Computed values

DFT (PBEsol) gives neutral Ta_Nb (site 2 of 4) in orthorhombic Hf-Ta-Nb compound HfTaNb₆ (space group Amm2) (cell size N_atoms = 32) a N(E) within ~0.4 eV of EF of 1.392 states/eV per atom.
r2SCAN meta-GGA predicts that orthorhombic Cs₂PdSeTe (space group Imm2) has a cell length a of 3.975 Å, a b of 11.07 Å and a cell parameter along the c axis of 8.160 Å.
r2SCAN+rVV10 gives monoclinic ordered Sn₀.₁₂₅Ge₀.₂₅Si₀.₆₂₅ (space group Pm) a calculated largest Eg near the Fermi energy of 0.232 eV and a calculated HOMO-LUMO energy gap ΔEHL of 0.232 eV.
DFT (PBEsol) predicts that orthorhombic Zr-Sc-Sn compound Zr₃Sc₃Sn₂ (space group Fmmm) has a N(E) within ~0.4 eV of EF of 1.214 states/eV per atom, a Voigt–Reuss–Hill shear modulus of 39.89 GPa, a Young's modulus E in the Hill approximation of 104.2 GPa, a highest Γ-point phonon frequency of the simulation cell of 231.7 cm-1, an enthalpy of mixing ΔH_mix from the Pm3̄m end members Sc₃Sn and Zr₃Sn of 2.436 meV atom⁻¹ and a Poisson's ratio (Voigt–Reuss–Hill average) of 0.306.
HSE06 hybrid DFT predicts that neutral V_As (site 2 of 3) in tetragonal ordered In₀.₂Ga₀.₈As (space group I4̄m2) (cell size N_atoms = 30) has a calculated largest Eg near the Fermi energy of 0.501 eV and a calculated HOMO-LUMO energy gap ΔEHL of 0.000 eV. In experiments on In0.2Ga0.8As (alloy, F-43m), the band gap is 1.13 eV (film, 300 K, direct, epitaxial single crystal on (100) GaAs, n = 1e17 to 1e18 cm-3, electroreflectance).
HSE06 hybrid DFT gives a neutral Ir vacancy (next to 6 La and 1 Rh) in La6RuIr2Rh (space group R3) (30-atom cell, from the pure elements) (remark: doubtful: it includes the strain energy of another functional's geometry) a formation energy E_f of 1.24 eV.
r2SCAN+D3(BJ) predicts that As substituting for O (4-fold site) in bridgmanite (MgSiO3) (space group Pnma) (1 in 24) has a ΔE_sub of 11.45 eV.
HSE06 hybrid DFT predicts that an orthorhombic lanthanum nickel telluride La₅NiTe₂(010) slab (space group Pbam) (12.5 Å thin film) (remark: doubtful: it includes the strain energy of another functional's geometry) has a γ_surf of 0.68 J m⁻².
HSE06 hybrid DFT gives neutral V_W (next to 6 Ta and 2 W) in cubic Ta-W compound Ta₃W₅ (space group Im3̄m) (cell size N_atoms = 32) a N(E) within ~0.4 eV of EF of 0.528 states/eV per atom.
DFT-LDA predicts that tetragonal cesium zinc tin telluride Cs₂ZnSnTe₄ (space group I4̄2m) has an incompressibility of 22 GPa.
HSE06 hybrid DFT gives a neutral Li interstitial in Zn4S2SeTe (space group I-4) (32-atom cell) a calculated largest Eg near the Fermi energy of 2.462 eV and a calculated HOMO-LUMO energy gap ΔEHL of 0.000 eV.
PET-MAD-S 1.6 (machine-learned potential) predicts that monoclinic indium zirconium fluoride InZrF₅ (space group Cm) has a volume of 21.4 Å3/atom.
DFT (PBEsol) gives a tetragonal lead tin sulfide Pb₄SnS₅(100) slab (space group I4/m) (9.3 Å thin film) (remark: doubtful: the cells may differ in a second way, such as a distortion that only some of them made, so their differences needn't come from the stated change) a γ_surf of 0.35 J m⁻².
HSE12 gives Ba_K in tetragonal KFeFCl₂ (space group P4/mmm) (1 in every 6 substituted) a calculated HOMO-LUMO energy gap ΔEHL of 0.000 eV, a total spin magnetic moment of the cell of 1 Bohr magnetons and a largest on-site spin moment of 3.684 Bohr magnetons.
DFT (PBEsol) gives a monoclinic palladium silver oxide PdAgO₂(001) slab (space group P2/m) (19.6 Å thin film) a vacuum work function of 5.50 eV.
DFT (PBEsol) predicts that monoclinic Nb-W-Mo compound Nb₃WMo₂ (space group Cm) has a volume of 16.4 Å3/atom.
r2SCAN meta-GGA gives an orthorhombic palladium phosphide Pd₂P(110) slab (space group Cmc2₁) (7.9 Å thin film) (remark: doubtful: the cells may differ in a second way, such as a distortion that only some of them made, so their differences needn't come from the stated change) a vacuum work function of 4.80 eV.
r2SCAN meta-GGA predicts that monoclinic Ga₂Al₄P₃As₃ (space group Pm) has a cell length a of 6.820 Å, a b of 3.939 Å and a cell parameter along the c axis of 9.643 Å.
r2SCAN meta-GGA gives the (110) surface of Pt5Cu (space group C2/m) (10.7 Å film) a vacuum work function of 5.18 eV.
HSE06 hybrid DFT predicts that a monoclinic BaAgAsTe₃(110) slab (space group P2₁/m) (11.6 Å thin film) has a γ_surf of 0.24 J m⁻².
r2SCAN+D3(BJ)-ATM gives Pd_Zn in LiNbO3-type zinc metastannate (space group R3c) (1 in every 8 substituted) a calculated largest Eg near the Fermi energy of 0.831 eV and a calculated HOMO-LUMO energy gap ΔEHL of 0.831 eV. Experiment gives undoped ZnSnO3 (R3c) a band gap of 3.4 eV.
HSE06 hybrid DFT predicts that tetragonal lithium gallate (LiGaO₂) (space group I4̄2d) has a cell length a of 4.459 Å, a cell parameter along the c axis of 8.671 Å, a crystal density of 4.187 g/cm^3, a mean nearest-neighbour distance of 1.883 Å and a closest atom–atom distance of 1.851 Å. In the lab, LiGaO2 (orthorhombic, class 2mm, Pna21) shows a density of 4.19 g/cm³.
DFT (PBEsol) predicts that a (112̄0)-oriented slab of lanthanum yttrium copper silicide LaYCu₂Si₂ (approximately 8 Å thick, indexed in the ordered unit cell, with Ag on the outermost Cu sites) has a N(E) within ~0.2 eV of EF of 0.428 states/eV per atom.
PBEsol+D3 predicts that Ga_Ge in orthorhombic Ag₂GeSiTe₄ (space group Fmm2) (1 in every 4 substituted) (remark: doubtful: it includes the strain energy of another functional's geometry) has a ΔE_sub of -0.37 eV.